Formula  Symmetry  Case  Functional  Remark  Result
a-Ru30Al45O25  -  prepared by the melt-quenching technique  LDA on PBEsol geometries  its elements have begun to separate, so it may depend on the cell's size; a learned potential made the glass  D(EF) 0.43 states/(eV atom)
clean Si(001)-(2×1) with one Sb atom in the nearest equivalent top-layer site not bonded to the reaction site  -  reaction SiH3CH3(g) → SiH2CH3* + H* (dissociative adsorption) at the two atoms of one dimer (bare Si and bare Si), 2.36 nm² surface cell  r²SCAN+rVV10  not checked against measurements  adsorption energy of the reactant before it reacts (negative values mean binding) -0.54 eV; energy of the product relative to the separated reactants -2.44 eV
gaseous GeF(OH)⁻  -  doublet, anion of: fluoro(hydroxo)germanium  ωB97X-D3(BJ)  -  Hirshfeld charge of the germanium atom -0.28 e; Hirshfeld charge of the fluorine atom -0.38 e; Hirshfeld charge on the hydroxyl group -0.34 e; net Hirshfeld spin population at the Ge site 0.88; net Hirshfeld spin population at the F site 0.04; Hirshfeld spin population of the OH ligand 0.08
O vacancy that has trapped two H in amorphous In–Zn oxide of composition In:Zn = 1:2  -  -  DFT-HSE06  a learned potential made the glass; not checked against measurements; a larger cell would probably lower r2SCAN's barrier at some sites  standard deviation across sites of the lowest single-step barrier for H2 formation from two metal-bound H atoms in charge state 0 0.26 eV; RMS deviation from the site average of the lowest one-jump barrier in charge state 0, from two M–H to one M–H and one OH (M = metal) 0.35 eV
amorphous oxide of Ga and Zn in the atomic ratio 5:1  -  Zn atom (bonded to 4 O; 3.41 Å from the defect) at interstitial H (charge -1; as a hydroxyl; nearest metals Ga at 2.3 Å, Ga at 2.4 Å, Ga at 2.4 Å, Ga at 2.9 Å and Ga at 3.0 Å)  LAK on r²SCAN geometries  such values missed their lab check; a learned potential made the glass; metals trap two of the electrons, and in HSE06 such forms are almost never as stable as charge +1  C_Q(⁶⁷Zn) -17.4 MHz
Ge(001) 2×1 surface without co-adsorbates  -  reaction Cl* + H* → HCl(g) (recombinative desorption) at neighbouring atoms of two dimers in one row (Ge-Cl and Ge-H), 2.56 nm² surface cell  r²SCAN+rVV10  -  d(Cl–H) at the TS (bond formed) 1.45 Å; d(Ge–H) at the TS (bond cleaved) 2.02 Å; d(Ge–Cl) at the TS (bond cleaved) 2.60 Å; lower limit of the transition-state imaginary frequency 132 cm-1
amorphous oxide with a metal composition of In:Ga:Zn = 1:4:1  -  O atom (bonded to 1 In, 2 Ga and 1 Zn at 1.94 to 2.28 Å), defect-free quenched configuration #2  HSE06 on r²SCAN geometries  such values missed their lab check; a learned potential made the glass  ¹⁷O quadrupolar coupling constant C_Q 2.25 MHz
Cu2ScAl  Fm-3m, #225  -  RPBE  not checked against measurements  total Fermi surface area, summed over both spins 24.4 Å⁻²; vF (Fermi-surface average) 6.25 ×10⁵ m/s; electronic density of states at the Fermi energy, N(EF) 0.415 states/(eV atom)
gas-phase dissociative electron attachment e⁻ + Mg(OH)(OiPr) → Mg(OiPr)⁻ + OH  -  -  B2GP-PLYP-D3(BJ)//ωB97X-D3(BJ)  not checked against measurements  Eth (thermochemical, 0 K) 3.44 eV
non-crystalline SiO2 with 1 mol of OH per 6 mol of Si (simulation cell Si36O75H6)  -  one CH4 molecule, guest stationary in the most stable position of one cell, its centre 3.14 Å from the nearest atom of the empty glass, nearest guest–host pair H–O at 2.69 Å  r²SCAN+rVV10  the glass is a bond-switching model  net Bader charge on the molecule 0.01 e; largest bond distance within the molecule 1.093 Å; maximum displacement d_max of any glass atom 0.03 Å; distortion energy of the glass matrix 0.00 eV
amorphous InGaZnO4  -  In atom (with a share of the trapped electrons; neighbours O at 2.09, 2.21, 2.28 and 2.36 Å; nearest metal Zn at 2.52 Å; 2.92 Å from the defect) at interstitial H (charge -1; as a hydroxyl; nearest metals Zn at 2.6 Å, Ga at 2.7 Å, In at 2.7 Å, Zn at 2.8 Å and Ga at 2.8 Å)  DFT-r2SCAN  such values missed their lab check, which had only other elements; a learned potential made the glass; metals trap two of the electrons, and in HSE06 such forms are almost never as stable as charge +1  ¹¹⁵In NMR quadrupolar coupling parameter C_Q -355 MHz; η (EFG) 0.36
the reaction CH3CO* → CH3C* + O* on Co(0001)  -  -  optB88-vdW//rev-vdW-DF2  not checked against measurements  ΔE_rxn (species adsorbed separately) -0.76 eV
SiCl2I2* on Si-terminated PtSi(011) (setting with b < a < c)  -  -  rev-vdW-DF2  a pose with a barely broken bond is lower; some starts fell apart, so it may be short-lived  maximum Cl–Si bond distance in the adsorbate 2.06 Å; Si–I bond distance in the adsorbate 2.46 Å
delta-Ni2Al3  -  -  r²SCAN + Boltzmann transport  this method missed its lab check  phonon-limited electrical resistivity along a at 295 K 4.39 uOhm cm; ρc(295 K), phonon-limited 6.38 uOhm cm; average electrical resistivity over crystal directions at 295 K, phonon scattering only 4.89 uOhm cm
TaC  Fm-3m, #225  Au diffusing by the vacancy mechanism, C-substitutional, in a pair with V_C, rich limits at Δμi = 0 or zero vacancy formation energy, whichever is reached first, without other compounds  optB86b-vdW on r²SCAN geometries  the same calculation in r2SCAN missed its lab check; diffusion in real samples may be far faster  Ea for diffusion, equilibrium cv, Ta-rich 3.39 eV; Ea for diffusion, equilibrium cv, C-rich 3.99 eV
polar orthorhombic (Pca21) HfO2 with Ba on 3.12% of the cation sites and compensating vacancies on 1.56% of the O sites  -  (111) film at -3% biaxial strain, one quasi-random Hf31BaO63 cell, single domain, axis 1 the long one and 3 along the polarization as counted from fluorite  DFT-PBEsol  not checked against measurements  clamped-film piezoelectric coefficient d33,f along the film normal -4.12 pm/V